Calculated properties

r²SCAN+rVV10 predicts that amorphous Al57B43 oxide (remark: a learned potential made the glass) has a harmonic heat capacity (500 K) of 1.10 J/(g K) and a harmonic heat capacity (600 K) of 1.17 J/(g K). r²SCAN+rVV10 gives amorphous Si0.814N0.186:H (30 at.% H, ρ = 2.088 g/cm³) (remark: a learned potential made the glass) a harmonic heat capacity (100 K) of 0.300 J/(g K), a harmonic heat capacity (150 K) of 0.477 J/(g K), a harmonic heat capacity (200 K) of 0.626 J/(g K), a harmonic heat capacity (250 K) of 0.745 J/(g K), a harmonic heat capacity (300 K) of 0.839 J/(g K) and a harmonic heat capacity (400 K) of 0.970 J/(g K). r²SCAN+rVV10 predicts that amorphous Si0.893C0.107:H (25 at.% H, ρ = 2.216 g/cm³) (remark: a learned potential made the glass; the alloy has partly unmixed) has a harmonic heat capacity (500 K) of 0.980 J/(g K) and a harmonic heat capacity (600 K) of 1.03 J/(g K). r²SCAN+rVV10 gives amorphous InHfZnOx (In:Hf:Zn = 57:25:18) (remark: a learned potential made the glass) a harmonic heat capacity (100 K) of 0.156 J/(g K), a harmonic heat capacity (150 K) of 0.224 J/(g K), a harmonic heat capacity (200 K) of 0.277 J/(g K), a harmonic heat capacity (250 K) of 0.314 J/(g K), a harmonic heat capacity (300 K) of 0.341 J/(g K) and a harmonic heat capacity (400 K) of 0.375 J/(g K). r²SCAN+rVV10 predicts that amorphous C53H47 at 1.506 g/cm³ (remark: a learned potential made the glass) has a harmonic heat capacity (500 K) of 1.83 J/(g K) and a harmonic heat capacity (600 K) of 2.09 J/(g K). r²SCAN predicts that amorphous Zr62Cu38 (remark: a learned potential made the glass) has a harmonic heat capacity (500 K) of 0.304 J/(g K) and a harmonic heat capacity (600 K) of 0.305 J/(g K). r²SCAN+rVV10 predicts that amorphous Hf55Ba39La6 oxide (remark: a learned potential made the glass) has a harmonic heat capacity (100 K) of 0.142 J/(g K), a harmonic heat capacity (150 K) of 0.196 J/(g K), a harmonic heat capacity (200 K) of 0.234 J/(g K), a harmonic heat capacity (250 K) of 0.262 J/(g K), a harmonic heat capacity (300 K) of 0.281 J/(g K) and a harmonic heat capacity (400 K) of 0.306 J/(g K). r²SCAN+rVV10 predicts that amorphous In–Si–Te–Se (14 at.% In, 29 at.% Si, 38 at.% Te and 19 at.% Se) (remark: a learned potential made the glass) has a harmonic heat capacity (500 K) of 0.276 J/(g K) and a harmonic heat capacity (600 K) of 0.278 J/(g K). r²SCAN+rVV10 predicts that amorphous Si-Ca-B-O-N (cation ratio Si:Ca:B = 68:20:12, N/(N+O) = 0.08) (remark: a learned potential made the glass) has a harmonic heat capacity (500 K) of 0.961 J/(g K) and a harmonic heat capacity (600 K) of 1.02 J/(g K). r²SCAN+rVV10 predicts that amorphous Si74N17O9 at 2.383 g/cm³ (remark: a learned potential made the glass) has a harmonic heat capacity (500 K) of 0.880 J/(g K) and a harmonic heat capacity (600 K) of 0.916 J/(g K). r²SCAN+rVV10 predicts that amorphous Sb–Te–S (49 at.% Sb, 32 at.% Te and 19 at.% S) (remark: a learned potential made the glass) has a harmonic heat capacity (100 K) of 0.182 J/(g K), a harmonic heat capacity (150 K) of 0.206 J/(g K), a harmonic heat capacity (200 K) of 0.217 J/(g K), a harmonic heat capacity (250 K) of 0.223 J/(g K), a harmonic heat capacity (300 K) of 0.226 J/(g K) and a harmonic heat capacity (400 K) of 0.229 J/(g K). r²SCAN predicts that Al–Y–Ni glass (88 at.% Al, 6.4 at.% Y and 5.6 at.% Ni) (remark: a learned potential made the glass) has a harmonic heat capacity (500 K) of 0.733 J/(g K) and a harmonic heat capacity (600 K) of 0.742 J/(g K). r²SCAN+rVV10 gives amorphous SiCN (atomic ratio Si:C:N = 64:26:10, ρ = 2.417 g/cm³) (remark: a learned potential made the glass) a harmonic heat capacity (500 K) of 0.936 J/(g K) and a harmonic heat capacity (600 K) of 0.982 J/(g K). r²SCAN+rVV10 predicts that amorphous As35Sb31Se34 (remark: a learned potential made the glass) has a harmonic heat capacity (500 K) of 0.271 J/(g K) and a harmonic heat capacity (600 K) of 0.272 J/(g K). r²SCAN+rVV10 predicts that amorphous Si51H49 at 1.983 g/cm³ (remark: a learned potential made the glass) has a harmonic heat capacity (500 K) of 1.22 J/(g K) and a harmonic heat capacity (600 K) of 1.29 J/(g K). r²SCAN+rVV10 gives amorphous AlSrSiOx (Al:Sr:Si = 64:27:9) (remark: a learned potential made the glass) a harmonic heat capacity (100 K) of 0.241 J/(g K), a harmonic heat capacity (150 K) of 0.367 J/(g K), a harmonic heat capacity (200 K) of 0.471 J/(g K), a harmonic heat capacity (250 K) of 0.555 J/(g K), a harmonic heat capacity (300 K) of 0.621 J/(g K) and a harmonic heat capacity (400 K) of 0.714 J/(g K). r²SCAN predicts that Fe–Cu–B glass (72 at.% Fe, 5 at.% Cu and 23 at.% B) (remark: a learned potential made the glass) has a harmonic heat capacity (500 K) of 0.510 J/(g K) and a harmonic heat capacity (600 K) of 0.520 J/(g K). r²SCAN+rVV10 gives amorphous HfNbYOx (Hf:Nb:Y = 59:29:12) (remark: a learned potential made the glass) a harmonic heat capacity (100 K) of 0.137 J/(g K), a harmonic heat capacity (150 K) of 0.205 J/(g K), a harmonic heat capacity (200 K) of 0.259 J/(g K), a harmonic heat capacity (250 K) of 0.299 J/(g K), a harmonic heat capacity (300 K) of 0.329 J/(g K) and a harmonic heat capacity (400 K) of 0.367 J/(g K). r²SCAN predicts that amorphous Co75B19C6 (remark: a learned potential made the glass) has a harmonic heat capacity (100 K) of 0.223 J/(g K), a harmonic heat capacity (150 K) of 0.319 J/(g K), a harmonic heat capacity (200 K) of 0.380 J/(g K), a harmonic heat capacity (250 K) of 0.420 J/(g K), a harmonic heat capacity (300 K) of 0.447 J/(g K) and a harmonic heat capacity (400 K) of 0.479 J/(g K). r²SCAN+rVV10 predicts that amorphous Hf-Al-Zr-La-O-N (cation ratio Hf:Al:Zr:La = 50:26:15:9, N/(N+O) = 0.31) (remark: a learned potential made the glass) has a harmonic heat capacity (500 K) of 0.387 J/(g K) and a harmonic heat capacity (600 K) of 0.401 J/(g K). r²SCAN+rVV10 predicts that amorphous Ge33Te61Se6 (remark: a learned potential made the glass) has a harmonic heat capacity (500 K) of 0.231 J/(g K) and a harmonic heat capacity (600 K) of 0.232 J/(g K). r²SCAN+rVV10 predicts that amorphous AlTaHfSiOx (Al:Ta:Hf:Si = 29:27:25:19) (remark: a learned potential made the glass) has a harmonic heat capacity (500 K) of 0.458 J/(g K) and a harmonic heat capacity (600 K) of 0.479 J/(g K). r²SCAN+rVV10 gives amorphous B53N26Si21 at 2.115 g/cm³ (remark: a learned potential made the glass) a harmonic heat capacity (500 K) of 1.24 J/(g K) and a harmonic heat capacity (600 K) of 1.33 J/(g K). r²SCAN+rVV10 gives amorphous Si:H (9 at.% H, ρ = 2.364 g/cm³) (remark: a learned potential made the glass) a harmonic heat capacity (100 K) of 0.300 J/(g K), a harmonic heat capacity (150 K) of 0.464 J/(g K), a harmonic heat capacity (200 K) of 0.591 J/(g K), a harmonic heat capacity (250 K) of 0.681 J/(g K), a harmonic heat capacity (300 K) of 0.744 J/(g K) and a harmonic heat capacity (400 K) of 0.820 J/(g K).